Calculated properties

- ScInN2 (#12), (100) face, 20.6 Å film: MACE-MPA-0 (machine-learned potential) E_surf 0.82 J m-2
- WMo2Si6 (C222), (001) surface, 19.9 Å film: PBE E_surf 1.92 J m-2
- BaSbCl (#9), (010) face, 5.3 Å film: PET-OMat-S+D3(BJ) (machine-learned potential) (remark: doubtful: the cells may differ in a second way, such as a distortion that only some of them made, so their differences needn't come from the stated change) E_surf -0.06 J m-2
- TiMoAl4 (C2/m), (001) surface, 12.1 Å film: PBEsol E_surf 1.85 J m-2
- In4GaSb5 (#44), (100) face, 4.6 Å film: MACE-MPA-0 (machine-learned potential) E_surf 0.33 J m-2
- Si3C2Ge (I-4m2), (100) surface, 6.6 Å film: MACE-MPA-0 (machine-learned potential) E_surf 1.50 J m-2
- LaMnSi2 (#63), (001) face, 8.1 Å film: RPBE (remark: doubtful: it includes the strain energy of another functional's geometry) E_surf 1.25 J m-2
- β-KBiS2, (11-20) face, 10.4 Å film: PBEsol (remark: doubtful: it includes the strain energy of another functional's geometry) E_surf 0.49 J m-2
- ZrNiGe2 (#31), (100) face, 5.9 Å film: SevenNet-0 (machine-learned potential) E_surf 1.17 J m-2
- TaSiC2 (#160), (11-20) face, 9.6 Å film: PBEsol E_surf 2.06 J m-2
- L12 Cu3Au, (111) face, 11.0 Å film: r2SCAN (remark: doubtful: it includes the strain energy of another functional's geometry) E_surf 1.31 J m-2
- VGeSi (#22), (110) face, 4.1 Å film: PBE E_surf 1.50 J m-2
- ScCuTe2 (#156), (11-20) face, 4.2 Å film: RPBE (remark: doubtful: it includes the strain energy of another functional's geometry) E_surf 0.17 J m-2
- Cd5HgSe3Te3 (#8), (010) face, 13.4 Å film: PBE (remark: doubtful: it includes the strain energy of another functional's geometry) E_surf 0.19 J m-2
- CaMgSi (#62), (001) face, 12.4 Å film: PBEsol E_surf 0.95 J m-2
- ZrTiN2 (R-3m), (10-10) surface, 3.6 Å film: PBEsol (remark: doubtful: it includes the strain energy of another functional's geometry) E_surf 2.97 J m-2
- Sc3AlN4 (#12), (010) face, 4.7 Å film: r2SCAN E_surf 3.10 J m-2
- L12 Zr3Al, (111) face, 5.1 Å film: PBE E_surf 1.67 J m-2
- PdNiGe2 (Pmn21), (100) surface, 3.5 Å film: PBEsol E_surf 1.30 J m-2
- fluorite SrF2 (Fm-3m), (110) surface, 6.0 Å film: PBEsol (remark: doubtful: it includes the strain energy of another functional's geometry) E_surf 0.60 J m-2; vs measured: SrF2 (fluorite, Fm-3m): surface energy = 0.356 J/m² (controlled cleavage)
- Cd2P3I (#15), (001) face, 3.7 Å film: PBE (remark: doubtful: it includes the strain energy of another functional's geometry) E_surf 0.31 J m-2
- rock-salt ZnO, (001) face, 6.4 Å film: MACE-MPA-0 (machine-learned potential) E_surf 0.70 J m-2
- CrB-type CaSi (Cmcm), (001) surface, 5.8 Å film: optB88-vdW (remark: doubtful: it includes the strain energy of another functional's geometry) E_surf 1.05 J m-2
- Ni2In3 (#164), (0001) face, 10.7 Å film: PBE E_surf 0.99 J m-2
- HgGeNAs (#156), (11-20) face, 5.8 Å film: PET-OMat-S (machine-learned potential) E_surf 0.33 J m-2
- zinc-blende HgSe (F-43m), (110) surface, 13.0 Å film: PET-OMAD-S+D3(BJ) (machine-learned potential) E_surf 0.39 J m-2
- InAl2N2As (#156), (11-20) face, 8.7 Å film: SevenNet-l3i5 (machine-learned potential) E_surf 0.39 J m-2
- hexagonal GeO2, (0001) face, 7.6 Å film: PBEsol E_surf 0.86 J m-2
- CdZnSe2 (#156), (11-20) face, 10.3 Å film: r2SCAN E_surf 0.30 J m-2
- Ir3Rh (#12), (010) face, 8.1 Å film: PBEsol E_surf 3.25 J m-2
- chalcopyrite MgGeAs2, (110) face, 8.4 Å film: LDA E_surf 0.76 J m-2
- Pr (P63/mmc), (0001) surface, 8.3 Å film: MACE-MPA-0 (machine-learned potential) E_surf 0.68 J m-2